Relaxed structures from a DFT study of interstitial H near the interface of amorphous Al2O3 on ZnO(11-20)

They can include metastable forms and reference structures, such as a clean host or a free molecule. Learned potentials proposed many of the starting structures, and made any amorphous part.

A periodic cell (Al50HO139Zn64, charge -1), relaxed in r2SCAN:
254
Lattice="11.2082 0 0 0 10.4233 0 0 0 24.4161" pbc="T T T"
Zn 7.501 2.731 0.264
O 3.938 7.184 0.519
O 9.706 1.749 0.598
Zn 3.825 5.185 0.618
O 7.564 10.078 0.578
Zn 9.56 10.219 0.592
O 7.536 4.641 0.712
Zn 1.868 2.642 0.798
O 1.867 4.636 0.752
O 9.471 7.299 0.845
Zn 1.981 7.935 0.758
Zn 7.635 7.949 0.803
O 1.993 9.837 0.806
Zn 3.739 0.096 0.937
O 3.785 2.105 0.853
Zn 9.3 5.266 0.946
O 6.735 2.106 2.189
Zn 6.742 0.148 2.297
Zn 10.354 2.542 2.267
O 4.732 4.672 2.284
Zn 6.638 5.238 2.272
Zn 4.833 7.832 2.251
O 4.885 9.823 2.33
O 10.384 9.79 2.347
O 1.048 1.986 2.393
Zn 4.892 2.707 2.401
O 10.411 4.541 2.372
O 1.131 7.203 2.425
O 6.691 7.235 2.355
Zn 10.485 7.833 2.435
Zn 1.033 10.421 2.358
Zn 1.04 5.252 2.465
O 3.923 1.986 3.948
O 9.486 1.981 3.937
Zn 7.625 2.642 3.863
O 7.595 4.615 3.919
O 3.93 7.225 3.901
O 7.622 9.813 3.894
Zn 3.921 0.001 3.962
Zn 9.49 0.002 3.975
Zn 2.043 2.588 3.987
O 2.036 4.567 3.99
Zn 3.883 5.248 3.962
Zn 9.471 5.186 4.01
O 9.502 7.167 4.004
Zn 7.638 7.828 3.971
Zn 2.065 7.857 4.013
O 2.044 9.827 3.975
O 6.732 1.971 5.512
O 4.84 4.578 5.546
O 1.111 1.958 5.596
Zn 4.864 2.598 5.575
Zn 10.446 2.573 5.56
O 10.447 4.552 5.591
Zn 1.104 5.184 5.621
Zn 6.712 5.204 5.566
O 1.123 7.162 5.591
O 6.733 7.182 5.596
Zn 4.868 7.805 5.55
Zn 10.46 7.788 5.614
O 4.862 9.78 5.552
O 10.442 9.77 5.576
Zn 1.1 10.406 5.6
Zn 6.729 10.413 5.554
Zn 7.68 2.551 7.149
O 7.672 4.53 7.142
O 7.668 9.75 7.148
O 3.937 1.935 7.173
O 9.547 1.921 7.187
Zn 2.063 2.553 7.226
O 2.064 4.529 7.197
Zn 9.541 5.148 7.249
Zn 3.925 5.167 7.198
O 3.954 7.147 7.166
O 9.549 7.128 7.224
Zn 2.08 7.769 7.206
Zn 7.69 7.774 7.223
O 2.057 9.746 7.181
Zn 3.924 10.379 7.181
Zn 9.537 10.363 7.241
O 1.154 1.89 8.838
O 6.776 1.894 8.773
Zn 4.91 2.533 8.786
Zn 10.488 2.507 8.825
O 4.889 4.511 8.781
O 10.479 4.488 8.846
Zn 6.753 5.143 8.773
O 1.157 7.089 8.793
Zn 4.934 7.75 8.782
O 4.886 9.723 8.755
O 10.456 9.7 8.846
Zn 1.109 10.336 8.819
Zn 6.759 10.336 8.808
Zn 1.144 5.109 8.855
O 6.801 7.118 8.858
Zn 10.497 7.72 8.857
O 7.697 4.472 10.332
O 9.586 1.812 10.428
O 4.025 1.883 10.396
Zn 7.732 2.491 10.386
O 2.111 4.418 10.4
Zn 3.95 5.097 10.421
O 4.057 7.068 10.382
Zn 2.184 7.707 10.361
O 2.068 9.678 10.374
O 7.682 9.653 10.379
Zn 3.924 10.324 10.375
Zn 2.139 2.448 10.473
Zn 9.575 5.061 10.53
O 9.606 7.056 10.472
Zn 7.728 7.685 10.52
Zn 9.56 10.232 10.562
O 4.897 9.671 11.944
O 6.805 1.796 12.04
Zn 10.63 2.322 12.022
Zn 6.837 5.064 12.026
O 1.415 6.939 11.96
O 1.305 1.745 12.131
Zn 4.895 2.454 12.091
O 10.557 4.305 12.09
O 4.929 4.486 12.076
Zn 1.214 4.99 12.13
Zn 10.6 7.559 12.131
Zn 4.842 7.678 12.102
Zn 1.174 10.188 12.131
Zn 6.786 10.177 12.098
O 10.492 9.616 12.18
O 6.735 7.042 12.258
O 8.051 4.095 13.126
O 9.232 6.478 13.246
O 8.062 9.235 13.211
O 2.594 9.342 13.215
O 2.499 4.108 13.338
O 3.722 1.549 13.365
O 9.322 1.512 13.428
Al 7.773 2.419 13.429
O 3.699 6.757 13.428
H 0.331 7.867 13.543
Al 4.095 10.251 13.53
Al 4.001 5.007 13.567
Al 7.868 7.529 13.616
Al 2.129 7.682 13.553
Al 2.18 2.362 13.746
Al 9.711 4.804 13.68
Al 9.587 9.912 13.933
O 0.581 2.836 14.377
O 0.218 5.502 14.398
O 5.513 9.972 14.463
O 11.113 0.213 14.643
O 6.759 2.006 14.805
Al 10.405 1.905 14.872
O 4.91 4.229 14.854
O 9.86 8.373 14.958
O 9.525 3.676 15.11
Al 11.165 7.139 15.07
Al 1.255 4.319 15.341
Al 6.772 0.271 15.372
O 7.485 7.283 15.356
O 1.519 8.075 15.357
O 8.534 0.036 15.517
O 2.454 0.382 15.713
O 2.698 5.524 15.719
O 2.525 2.984 15.788
Al 1.036 9.822 15.756
Al 6.152 3.227 15.945
Al 3.773 4.176 16.258
O 6.852 4.854 16.267
O 4.948 7.739 16.312
Al 8.951 7.699 16.328
Al 6.239 6.513 16.445
O 10.154 1.794 16.641
O 10.332 6.613 16.617
Al 9.961 3.541 16.814
Al 3.162 1.53 16.858
Al 3.358 6.801 16.916
O 4.658 2.724 16.961
O 0.372 4.294 16.951
O 6.319 0.08 17.062
Al 9.446 0.155 17.082
O 11.101 9.748 17.252
O 7.287 2.747 17.352
O 4.535 5.435 17.451
Al 5.005 9.149 17.595
O 8.692 8.782 17.683
O 1.722 6.772 17.797
O 3.941 0.109 17.871
Al 7.423 4.575 17.915
Al 0.168 5.903 17.978
O 7.198 6.584 18.004
Al 7.018 1.26 18.217
O 9.188 4.437 18.169
O 2.123 1.613 18.426
O 3.837 7.949 18.375
O 8.662 0.724 18.628
O 2.762 4.173 18.853
Al 7.566 8.095 18.874
Al 11.095 9.039 18.881
Al 4.487 4.519 19.004
Al 1.298 3.075 19.068
O 10.657 7.317 19.133
O 6.119 9.106 19.14
Al 2.812 0.159 19.193
O 6.246 4.189 19.225
Al 2.356 7.667 19.161
O 1.62 9.258 19.343
O 10.845 2.404 19.38
O 0.379 4.777 19.454
Al 9.954 3.962 19.766
O 6.269 1.485 19.909
Al 9.662 1.271 20.079
O 10.371 9.958 20.222
O 8.621 2.784 20.325
Al 5.703 10.267 20.432
Al 6.943 3.143 20.506
O 2.199 6.67 20.517
O 8.13 7.734 20.507
Al 2.289 4.824 20.644
Al 9.781 6.961 20.643
O 3.899 10.325 20.667
O 4.171 4.748 20.763
O 1.762 3.047 20.854
O 9.438 5.237 20.924
O 6.848 4.386 21.806
O 11.013 7.601 21.784
O 6.623 9.667 21.83
O 10.125 1.204 21.989
Al 10.866 9.968 21.974
O 1.366 0.194 22.053
Al 5.254 5.096 22.088
O 5.436 6.858 22.146
Al 7.085 7.796 22.113
Al 1.637 2.003 22.202
Al 1.591 7.094 22.157
Al 3.122 10.134 22.344
O 1.811 5.269 22.36
Al 8.609 4.95 22.517
O 2.91 8.293 22.558
O 3.285 1.603 22.734
O 8.445 6.795 22.808
O 8.753 3.311 23.137
Al 10.106 2.296 23.383
Al 4.563 7.942 23.408
O 10.167 9.227 23.445
O 0.664 2.824 23.495
O 4.609 4.192 23.499
O 6.113 1.593 23.632
O 10.284 5.323 23.604
Al 10.222 7.358 23.553
O 4.505 9.832 23.575
Al 6.351 10.182 23.598
Al 4.545 2.418 23.672
Al 0.829 5.055 23.765
O 6.375 8.269 23.808
O 0.869 6.98 23.926

A periodic cell (Al50HO139Zn64, net moment 1 μB), relaxed in r2SCAN:
254
Lattice="11.2082 0 0 0 10.4233 0 0 0 24.4161" pbc="T T T"
Zn 7.479 2.715 0.258
O 3.917 7.166 0.52
O 9.654 1.719 0.606
Zn 3.812 5.166 0.62
O 7.534 10.037 0.572
Zn 9.529 10.188 0.58
O 7.525 4.615 0.735
Zn 1.845 2.628 0.814
O 1.85 4.627 0.777
O 9.45 7.277 0.832
Zn 1.967 7.919 0.768
Zn 7.607 7.911 0.784
O 1.975 9.823 0.802
Zn 3.723 0.079 0.944
O 3.763 2.087 0.863
Zn 9.293 5.238 0.918
O 6.706 2.081 2.187
Zn 6.719 0.124 2.284
Zn 10.327 2.523 2.256
O 4.709 4.657 2.301
Zn 6.615 5.221 2.275
O 6.664 7.217 2.348
Zn 4.805 7.811 2.251
O 4.862 9.8 2.34
O 10.365 9.767 2.336
O 1.021 1.968 2.411
Zn 4.87 2.692 2.401
O 10.391 4.522 2.368
O 1.109 7.187 2.438
Zn 10.46 7.811 2.419
Zn 1.012 10.403 2.352
Zn 1.019 5.234 2.483
Zn 7.607 2.627 3.839
O 9.466 1.965 3.938
O 7.575 4.598 3.929
O 3.9 7.211 3.911
O 7.607 9.796 3.884
O 3.897 1.974 3.956
Zn 2.019 2.576 3.992
O 2.011 4.556 4.02
Zn 3.86 5.234 3.97
Zn 9.45 5.17 3.994
O 9.478 7.151 3.999
Zn 2.035 7.842 4.027
Zn 7.614 7.812 3.954
O 2.02 9.812 3.982
Zn 3.895 10.412 3.955
Zn 9.473 10.41 3.956
O 6.709 1.961 5.497
Zn 10.432 2.567 5.541
Zn 4.836 7.796 5.548
Zn 6.71 10.403 5.526
O 1.094 1.953 5.619
Zn 4.845 2.593 5.563
O 10.428 4.546 5.591
O 4.812 4.574 5.575
Zn 1.084 5.18 5.642
Zn 6.686 5.197 5.557
O 1.1 7.16 5.631
O 6.7 7.173 5.588
Zn 10.434 7.781 5.594
O 4.844 9.772 5.551
O 10.427 9.762 5.569
Zn 1.083 10.398 5.598
Zn 7.671 2.554 7.101
O 7.66 9.744 7.126
O 3.921 1.942 7.178
O 9.535 1.921 7.186
Zn 2.051 2.563 7.225
O 2.038 4.54 7.245
O 7.645 4.532 7.151
Zn 9.518 5.149 7.23
Zn 3.902 5.172 7.215
O 3.916 7.149 7.178
O 9.518 7.129 7.218
Zn 2.047 7.773 7.242
Zn 7.653 7.77 7.197
O 2.042 9.752 7.197
Zn 3.908 10.386 7.158
Zn 9.524 10.362 7.218
O 6.756 1.902 8.731
O 4.875 9.733 8.743
Zn 10.495 2.512 8.792
Zn 4.899 2.558 8.766
O 4.844 4.536 8.841
O 10.468 4.491 8.835
Zn 6.716 5.148 8.761
O 6.735 7.123 8.841
Zn 10.484 7.741 8.81
Zn 4.866 7.759 8.788
O 10.473 9.718 8.831
Zn 6.747 10.342 8.761
Zn 1.12 10.37 8.822
O 1.167 1.928 8.879
Zn 1.128 5.124 8.891
O 1.141 7.108 8.877
Zn 7.756 2.502 10.284
O 7.677 4.482 10.332
O 7.729 9.665 10.313
Zn 3.914 10.381 10.324
O 9.611 1.823 10.43
O 4.009 1.939 10.396
O 3.962 7.091 10.411
O 9.58 7.053 10.422
Zn 7.719 7.702 10.434
O 2.073 9.7 10.39
Zn 2.138 2.537 10.495
O 2.047 4.527 10.527
Zn 3.929 5.111 10.492
Zn 9.56 5.062 10.489
Zn 2.098 7.734 10.466
Zn 9.601 10.245 10.536
O 6.813 1.793 11.926
O 4.943 9.704 11.856
Zn 10.704 2.352 11.978
Zn 6.812 5.086 12.002
Zn 4.894 7.716 12.018
Zn 6.832 10.184 12.009
Zn 4.909 2.502 12.065
O 10.523 4.322 12.086
Zn 10.484 7.596 12.079
Zn 1.246 10.234 12.133
O 1.359 1.776 12.161
O 4.915 4.515 12.173
O 6.754 7.077 12.209
O 1.241 7.155 12.244
O 10.58 9.587 12.173
Zn 1.175 5.077 12.266
O 8.142 9.272 13.114
O 7.97 4.087 13.165
O 9.211 6.482 13.198
O 2.703 9.417 13.223
Al 7.82 2.361 13.269
O 9.376 1.506 13.373
O 3.785 1.576 13.374
O 2.504 4.143 13.425
O 3.757 6.77 13.379
Al 4.218 10.297 13.444
Al 9.654 4.805 13.641
Al 7.878 7.591 13.552
Al 2.302 7.773 13.591
Al 4.021 5.01 13.73
Al 2.238 2.361 13.809
Al 9.656 9.943 13.853
O 0.253 5.536 14.326
O 0.61 2.861 14.381
O 5.621 9.935 14.361
H 5.353 6.576 14.506
O 11.135 0.265 14.609
O 6.895 1.954 14.696
Al 10.424 1.944 14.841
O 10.011 8.348 14.762
O 4.981 4.019 14.918
O 9.517 3.699 15.067
Al 11.171 7.055 15.137
O 1.392 8.107 15.107
Al 1.344 4.33 15.277
O 7.568 7.513 15.318
Al 6.81 0.247 15.351
O 8.573 10.332 15.524
Al 6.535 3.419 15.611
O 2.873 5.491 15.639
Al 0.984 9.845 15.747
O 2.599 2.928 15.758
O 2.401 0.363 15.859
O 7.018 5.029 16.123
Al 9.04 7.956 16.244
Al 3.859 4.065 16.342
Al 6.368 6.666 16.345
O 4.957 7.755 16.346
O 10.118 1.838 16.598
O 10.292 6.705 16.619
Al 9.982 3.603 16.774
O 0.369 4.399 16.817
O 6.241 0.132 17.01
Al 3.057 1.519 17.046
Al 3.487 6.694 17.017
Al 9.415 0.235 17.116
O 7.103 2.826 17.192
O 11.047 9.737 17.214
O 4.344 2.791 17.54
O 4.56 5.327 17.493
O 1.74 6.776 17.702
O 8.701 8.837 17.719
Al 4.965 9.162 17.656
Al 7.337 4.676 17.875
O 3.884 0.089 17.979
Al 0.167 5.922 17.962
O 7.149 6.628 17.981
O 9.091 4.395 18.099
Al 6.891 1.361 18.157
O 3.853 7.891 18.417
O 8.56 0.839 18.579
O 2.006 1.578 18.573
Al 4.435 4.142 18.908
Al 7.553 8.111 18.873
Al 11.056 9.04 18.872
O 2.633 4.224 18.961
O 10.664 7.317 19.113
Al 2.333 7.614 19.149
O 6.116 9.14 19.127
Al 1.217 3.096 19.19
O 6.271 4.169 19.207
Al 2.746 0.13 19.298
O 0.223 4.758 19.34
O 1.582 9.2 19.341
O 10.771 2.396 19.375
Al 9.854 3.957 19.716
O 6.206 1.514 19.886
Al 9.592 1.282 20.09
O 10.309 9.972 20.187
O 8.574 2.78 20.352
Al 5.682 10.286 20.434
Al 6.907 3.162 20.515
O 2.189 6.61 20.51
O 8.122 7.727 20.492
Al 9.774 6.942 20.623
Al 2.419 4.782 20.732
O 3.881 10.304 20.711
O 4.235 4.505 20.761
O 1.657 3.09 20.95
O 9.392 5.232 20.895
O 6.856 4.384 21.827
O 11.006 7.586 21.761
O 6.603 9.659 21.819
O 1.34 0.171 22.024
O 10.094 1.192 21.991
Al 10.829 9.957 21.954
Al 5.249 5.048 22.082
O 5.395 6.818 22.123
Al 7.061 7.768 22.096
Al 1.594 1.975 22.244
Al 1.588 7.084 22.151
O 1.902 5.281 22.426
Al 3.099 10.116 22.377
Al 8.594 4.936 22.498
O 2.894 8.279 22.552
O 3.248 1.58 22.755
O 8.431 6.779 22.796
O 8.749 3.313 23.157
Al 10.082 2.274 23.398
Al 4.542 7.911 23.399
O 10.137 9.209 23.422
O 0.638 2.77 23.547
O 4.607 4.171 23.518
Al 10.2 7.344 23.537
O 6.09 1.57 23.629
O 10.293 5.318 23.58
O 4.487 9.806 23.591
Al 6.329 10.157 23.59
Al 4.523 2.397 23.68
Al 0.839 5.082 23.785
O 6.353 8.234 23.781
O 0.849 6.988 23.922

A periodic cell (Al50HO139Zn64, charge +1), relaxed in r2SCAN:
254
Lattice="11.2082 0 0 0 10.4233 0 0 0 24.4161" pbc="T T T"
Zn 7.542 2.742 0.267
O 3.945 7.201 0.519
O 9.688 1.78 0.575
Zn 3.846 5.205 0.619
O 7.582 10.084 0.611
Zn 9.573 10.243 0.594
O 1.882 4.668 0.707
O 7.568 4.657 0.689
Zn 1.878 2.676 0.787
O 9.49 7.318 0.834
Zn 1.994 7.952 0.751
Zn 7.651 7.962 0.83
O 2.012 9.862 0.769
O 3.798 2.134 0.866
Zn 9.33 5.288 0.938
Zn 3.753 0.126 0.976
O 6.74 2.112 2.191
Zn 1.052 0.003 2.336
Zn 6.746 0.157 2.323
Zn 10.357 2.546 2.257
O 4.746 4.679 2.281
Zn 6.656 5.233 2.253
Zn 4.837 7.832 2.261
O 10.401 9.801 2.341
O 1.052 1.993 2.369
Zn 4.901 2.714 2.419
O 10.426 4.543 2.36
Zn 1.054 5.256 2.44
O 1.139 7.209 2.41
O 6.692 7.229 2.357
Zn 10.494 7.844 2.433
O 4.893 9.823 2.353
O 9.489 1.972 3.926
Zn 7.63 2.635 3.862
O 7.599 4.607 3.913
O 3.918 7.218 3.903
O 7.63 9.799 3.905
O 3.915 1.976 3.952
Zn 2.036 2.581 3.974
O 2.032 4.562 3.978
Zn 3.882 5.241 3.953
Zn 9.475 5.176 3.99
O 9.5 7.158 3.989
Zn 2.054 7.847 4.015
Zn 7.635 7.813 3.971
O 2.039 9.818 3.97
Zn 3.916 10.415 3.978
Zn 9.497 10.418 3.967
O 6.72 1.952 5.507
Zn 10.439 2.556 5.548
O 4.825 4.56 5.549
Zn 6.698 5.183 5.545
Zn 4.846 7.788 5.55
Zn 6.721 10.394 5.544
O 1.104 1.942 5.591
Zn 4.853 2.58 5.574
O 10.439 4.534 5.583
Zn 1.095 5.168 5.604
O 1.109 7.149 5.605
O 6.707 7.16 5.587
Zn 10.445 7.772 5.596
O 4.852 9.764 5.577
O 10.44 9.753 5.578
Zn 1.098 10.388 5.593
Zn 7.663 2.528 7.132
O 7.645 4.506 7.141
O 7.657 9.72 7.149
O 3.921 1.916 7.181
O 9.53 1.895 7.182
Zn 2.05 2.538 7.207
O 2.039 4.516 7.209
Zn 3.901 5.149 7.18
Zn 9.515 5.123 7.218
O 3.914 7.128 7.169
O 9.514 7.104 7.206
Zn 7.651 7.744 7.204
Zn 2.044 7.75 7.224
O 2.044 9.729 7.2
Zn 9.525 10.338 7.223
Zn 3.911 10.36 7.192
Zn 6.708 5.106 8.748
O 1.146 1.89 8.849
O 6.749 1.869 8.769
Zn 4.884 2.512 8.784
Zn 10.473 2.474 8.8
O 4.838 4.492 8.796
O 10.454 4.453 8.826
Zn 1.107 5.092 8.839
O 1.123 7.077 8.85
O 6.716 7.084 8.836
Zn 4.855 7.734 8.779
Zn 10.465 7.708 8.805
O 4.854 9.709 8.806
O 10.463 9.684 8.847
Zn 1.116 10.332 8.823
Zn 6.731 10.313 8.771
Zn 7.725 2.467 10.349
O 7.664 4.442 10.324
O 7.704 9.606 10.333
O 9.578 1.775 10.436
O 3.977 1.874 10.409
Zn 3.905 5.092 10.408
O 9.543 7.009 10.405
O 3.943 7.078 10.405
Zn 7.679 7.636 10.44
Zn 2.07 7.692 10.438
O 2.038 9.659 10.419
Zn 3.895 10.314 10.41
Zn 2.109 2.498 10.453
O 2.031 4.489 10.47
Zn 9.543 5.016 10.476
Zn 9.575 10.205 10.533
O 6.785 1.766 12.013
Zn 10.615 2.31 12.005
O 4.909 4.45 12.049
Zn 6.813 5.026 12.001
Zn 4.861 7.682 12.03
O 4.932 9.691 12.014
Zn 6.828 10.174 11.977
O 1.295 1.726 12.116
Zn 4.877 2.425 12.067
O 10.497 4.282 12.083
Zn 10.423 7.548 12.062
Zn 1.152 10.175 12.137
Zn 1.13 5.032 12.188
O 6.713 7.017 12.233
O 1.164 7.096 12.205
O 10.468 9.534 12.226
O 7.978 4.047 13.165
O 9.186 6.445 13.204
O 2.616 9.359 13.235
O 2.468 4.102 13.321
O 3.687 6.712 13.328
O 7.974 9.25 13.251
O 3.729 1.534 13.418
O 9.288 1.463 13.44
Al 7.729 2.354 13.419
Al 3.997 4.963 13.53
Al 2.229 7.692 13.539
Al 7.828 7.514 13.585
Al 4.109 10.243 13.57
Al 2.16 2.359 13.676
Al 9.632 4.753 13.656
Al 9.555 9.899 13.923
O 0.564 2.803 14.348
O 0.164 5.473 14.356
O 11.093 0.195 14.637
O 5.35 9.743 14.712
O 6.694 1.869 14.78
O 4.895 4.178 14.826
O 9.865 8.281 14.839
Al 10.383 1.888 14.867
O 9.521 3.642 15.109
Al 11.08 7.012 15.132
O 1.327 8.034 15.083
Al 1.221 4.266 15.315
O 7.448 7.274 15.334
H 4.979 8.16 15.265
Al 6.749 0.155 15.389
O 8.516 10.354 15.546
O 2.65 5.454 15.659
Al 0.983 9.787 15.749
O 2.487 2.92 15.784
O 4.819 7.33 15.791
O 2.466 0.218 15.888
Al 6.13 3.142 15.921
Al 3.751 4.113 16.22
O 6.887 4.759 16.226
Al 8.906 7.741 16.295
Al 6.233 6.372 16.381
O 10.137 1.761 16.636
O 10.267 6.617 16.648
Al 9.967 3.518 16.821
Al 3.33 6.706 16.785
Al 3.098 1.524 16.912
O 4.639 2.706 16.947
O 0.355 4.323 16.922
O 6.321 0.062 17.112
Al 9.431 0.127 17.118
O 11.069 9.673 17.229
O 7.28 2.679 17.32
O 4.546 5.431 17.385
O 1.745 6.835 17.707
O 8.625 8.777 17.669
Al 5.026 9.425 17.836
Al 7.424 4.477 17.887
Al 0.176 5.941 17.994
O 7.078 6.611 17.955
O 3.915 8.028 18.019
O 3.982 0.321 18.092
O 9.176 4.425 18.151
Al 7.043 1.264 18.288
O 2.033 1.649 18.438
O 8.674 0.712 18.659
O 2.776 4.207 18.804
Al 7.519 8.078 18.872
Al 11.168 9.044 18.898
Al 4.508 4.512 18.97
Al 2.494 7.73 19.039
Al 1.286 3.132 19.082
O 10.686 7.338 19.122
O 6.254 4.158 19.194
Al 2.769 0.302 19.342
O 6.101 9.149 19.255
O 1.713 9.283 19.284
O 10.842 2.453 19.384
O 0.394 4.814 19.429
Al 9.948 3.996 19.767
O 6.289 1.515 19.958
Al 9.688 1.296 20.103
O 10.444 9.995 20.193
O 8.622 2.81 20.301
O 2.311 6.748 20.42
Al 6.959 3.181 20.543
O 8.126 7.748 20.481
Al 2.344 4.88 20.612
Al 9.788 7.008 20.648
Al 5.721 10.338 20.559
O 4.209 4.782 20.722
O 3.915 10.374 20.744
O 1.817 3.088 20.837
O 9.463 5.277 20.909
O 11.055 7.688 21.738
O 6.868 4.451 21.792
O 6.683 9.704 21.886
O 1.394 0.239 22.002
O 10.126 1.21 21.972
Al 10.896 9.977 21.965
Al 5.268 5.138 22.08
O 5.448 6.901 22.132
Al 1.629 7.163 22.093
Al 7.105 7.828 22.132
Al 1.665 2.051 22.198
O 1.808 5.345 22.281
Al 3.13 10.171 22.418
Al 8.65 4.994 22.521
O 2.936 8.333 22.552
O 3.292 1.637 22.767
O 8.501 6.852 22.772
O 8.771 3.339 23.091
Al 10.115 2.318 23.361
Al 4.585 7.968 23.425
O 10.2 9.261 23.446
O 0.668 2.855 23.465
O 4.614 4.222 23.476
O 6.134 1.616 23.639
O 10.305 5.362 23.579
Al 10.252 7.402 23.553
O 4.532 9.855 23.608
Al 6.376 10.201 23.649
Al 4.569 2.448 23.694
Al 0.855 5.116 23.721
O 6.395 8.272 23.827
O 0.894 7.023 23.882
